Relaxed structures from a DFT study of these cases:
- atomic P on the Rh(100) surface; 1.7 P atoms/nm²
- subsurface interstitial P under the Rh(100) surface; 1.7 P atoms/nm²
- inward diffusion of P at the Rh(100) surface; 1.7 P atoms/nm²
- outward diffusion of P at the Rh(100) surface; 1.7 P atoms/nm²
- the transition state for diffusion of P into the Rh(100) surface; 1.7 P atoms/nm²

They can include metastable forms, forms that only their symmetry keeps from distorting, and reference structures, such as a clean host or a free molecule. Many lattices were held, and may come from another functional. Learned potentials proposed many of the starting structures, and made any amorphous part.

A slab (1 P and 48 Rh atoms), relaxed in rev-vdW-DF2 with the first 16 atoms held:
49
Lattice="7.6136 0 0 0 7.6136 0 0 0 23" pbc="T T F"
Rh 1.903 0 5.5
Rh 5.71 0 5.5
Rh 0 1.903 5.5
Rh 3.807 1.903 5.5
Rh 1.903 3.807 5.5
Rh 5.71 3.807 5.5
Rh 0 5.71 5.5
Rh 3.807 5.71 5.5
Rh 0 0 7.403
Rh 3.807 0 7.403
Rh 1.903 1.903 7.403
Rh 5.71 1.903 7.403
Rh 0 3.807 7.403
Rh 3.807 3.807 7.403
Rh 1.903 5.71 7.403
Rh 5.71 5.71 7.403
Rh 0 1.904 9.295
Rh 3.807 1.903 9.297
Rh 1.901 3.81 9.294
Rh 5.713 3.81 9.294
Rh 0 5.71 9.295
Rh 3.807 5.71 9.295
Rh 1.9 7.611 9.294
Rh 5.713 7.611 9.294
Rh 0 0.003 11.214
Rh 3.807 0.01 11.217
Rh 1.914 1.903 11.217
Rh 5.7 1.903 11.217
Rh 0 3.804 11.214
Rh 3.807 3.796 11.217
Rh 1.907 5.71 11.214
Rh 5.707 5.71 11.214
Rh 1.905 0.001 13.118
Rh 5.709 0.001 13.118
Rh 0 1.904 13.084
Rh 3.807 1.904 13.131
Rh 1.905 3.806 13.118
Rh 5.709 3.806 13.118
Rh 0 5.71 13.115
Rh 3.807 5.71 13.084
Rh 0 3.816 14.934
Rh 1.895 5.71 14.934
Rh 5.719 5.71 14.934
Rh 0 7.605 14.934
Rh 1.853 1.903 15.015
Rh 5.762 1.904 15.015
Rh 3.807 3.858 15.015
Rh 3.807 7.563 15.015
P 3.807 1.903 16.225

A slab (1 P and 48 Rh atoms), relaxed in rev-vdW-DF2 with the first 16 atoms held:
49
Lattice="7.6136 0 0 0 7.6136 0 0 0 23" pbc="T T F"
Rh 1.903 0 5.5
Rh 5.71 0 5.5
Rh 0 1.903 5.5
Rh 3.807 1.903 5.5
Rh 1.903 3.807 5.5
Rh 5.71 3.807 5.5
Rh 0 5.71 5.5
Rh 3.807 5.71 5.5
Rh 0 0 7.403
Rh 3.807 0 7.403
Rh 1.903 1.903 7.403
Rh 5.71 1.903 7.403
Rh 0 3.807 7.403
Rh 3.807 3.807 7.403
Rh 1.903 5.71 7.403
Rh 5.71 5.71 7.403
Rh 5.71 0 9.245
Rh 1.903 3.807 9.245
Rh 1.903 0 9.281
Rh 3.821 1.917 9.301
Rh 7.6 1.917 9.301
Rh 5.71 3.807 9.321
Rh 3.821 5.696 9.301
Rh 7.6 5.697 9.301
Rh 3.889 0.001 11.216
Rh 7.532 0.001 11.216
Rh 1.903 1.985 11.217
Rh 1.903 5.628 11.216
Rh 5.71 1.903 11.258
Rh 0 3.807 11.259
Rh 3.806 3.807 11.259
Rh 5.71 5.711 11.259
P 1.904 7.612 12.291
Rh 5.71 3.807 13.079
Rh 5.71 0.001 13.183
Rh 0.064 1.84 13.233
Rh 3.742 1.84 13.233
Rh 1.903 3.807 13.183
Rh 0.065 5.776 13.233
Rh 3.741 5.776 13.233
Rh 1.903 0.01 14.431
Rh 5.71 2.011 14.994
Rh 3.914 3.809 14.993
Rh 7.505 3.809 14.993
Rh 5.71 5.603 14.992
Rh 4.203 -0.001 15.332
Rh 1.903 2.309 15.338
Rh 1.903 5.321 15.327
Rh 7.216 7.613 15.332

A slab (1 P and 48 Rh atoms), relaxed in rev-vdW-DF2 with the first 16 atoms held:
49
Lattice="7.6136 0 0 0 7.6136 0 0 0 23" pbc="T T F"
Rh 1.903 0 5.5
Rh 5.71 0 5.5
Rh 0 1.903 5.5
Rh 3.807 1.903 5.5
Rh 1.903 3.807 5.5
Rh 5.71 3.807 5.5
Rh 0 5.71 5.5
Rh 3.807 5.71 5.5
Rh 0 0 7.403
Rh 3.807 0 7.403
Rh 1.903 1.903 7.403
Rh 5.71 1.903 7.403
Rh 0 3.807 7.403
Rh 3.807 3.807 7.403
Rh 1.903 5.71 7.403
Rh 5.71 5.71 7.403
Rh 1.903 0 9.296
Rh 5.71 0 9.299
Rh 3.808 1.901 9.29
Rh 7.613 1.901 9.29
Rh 1.903 3.807 9.293
Rh 5.71 3.807 9.311
Rh 3.808 5.713 9.29
Rh 7.613 5.713 9.29
Rh 0.014 0 11.206
Rh 3.792 0 11.206
Rh 1.903 1.923 11.191
Rh 5.71 1.924 11.22
Rh 3.837 3.807 11.233
Rh 7.583 3.807 11.233
Rh 1.903 5.691 11.191
Rh 5.71 5.689 11.22
Rh 1.904 0 13.116
Rh 5.71 0 13.057
Rh 3.829 1.919 13.089
Rh 7.591 1.92 13.089
Rh 1.903 3.807 13.06
Rh 3.829 5.694 13.089
Rh 7.592 5.695 13.09
Rh 3.812 0 14.915
Rh 7.608 0 14.915
Rh 5.71 1.937 14.905
Rh 5.711 5.679 14.907
Rh 1.904 1.87 14.958
Rh 3.841 3.805 14.955
Rh 7.579 3.806 14.956
Rh 1.904 5.745 14.959
P 5.71 3.808 16.29
Rh 1.904 3.807 16.569

A slab (1 P and 48 Rh atoms), relaxed in rev-vdW-DF2 with the first 16 atoms held:
49
Lattice="7.6136 0 0 0 7.6136 0 0 0 23" pbc="T T F"
Rh 1.903 0 5.5
Rh 5.71 0 5.5
Rh 0 1.903 5.5
Rh 3.807 1.903 5.5
Rh 1.903 3.807 5.5
Rh 5.71 3.807 5.5
Rh 0 5.71 5.5
Rh 3.807 5.71 5.5
Rh 0 0 7.403
Rh 3.807 0 7.403
Rh 1.903 1.903 7.403
Rh 5.71 1.903 7.403
Rh 0 3.807 7.403
Rh 3.807 3.807 7.403
Rh 1.903 5.71 7.403
Rh 5.71 5.71 7.403
Rh 1.903 0 9.3
Rh 5.71 -0.001 9.279
Rh 3.811 1.903 9.296
Rh 7.609 1.903 9.296
Rh 1.903 3.807 9.282
Rh 5.71 3.807 9.296
Rh 3.811 5.711 9.296
Rh 7.609 5.711 9.296
Rh 0.012 0 11.206
Rh 3.795 0 11.207
Rh 1.903 1.925 11.185
Rh 5.71 1.903 11.231
Rh 1.903 5.689 11.186
Rh 5.71 5.709 11.233
Rh 3.822 3.807 11.258
Rh 7.598 3.807 11.26
P 5.71 3.8 12.885
Rh 1.904 0 13.117
Rh 5.71 0 13.131
Rh 0.032 1.882 13.11
Rh 3.776 1.883 13.11
Rh 1.903 3.807 13.131
Rh 0.031 5.732 13.111
Rh 3.776 5.731 13.111
Rh 5.71 2.059 14.81
Rh 5.71 5.557 14.812
Rh 3.818 0.001 14.942
Rh 7.603 0.001 14.942
Rh 1.904 1.851 15.012
Rh 3.813 3.807 14.998
Rh 7.607 3.807 14.997
Rh 1.904 5.763 15.011
Rh 1.901 3.807 16.609
